Task: estimate the r2SCAN result for Cr3Rh5 [Amm2, orthorhombic] (remark: doubtful).
Answer: formation energy -0.06 eV/atom

Q: What does MACE-MPA-0 (machine-learned potential) give for Ba5BiSbO2 [Cm, monoclinic]?
A: The formation energy is -1.67 eV/atom.

Experiment gives NiH0.5 (alloy) a formation enthalpy of -2.2 kJ/mol (298 K, calorimetry).
Q: What does PBEsol give for Ni2H [P-3m1, trigonal]?
A: The formation energy is -0.07 eV/atom.

Q: What does BEEF-vdW give for YGaSe2 [R-3m, rhombohedral] (remark: doubtful: it includes the strain energy of another functional's geometry)?
A: The formation energy is -1.32 eV/atom.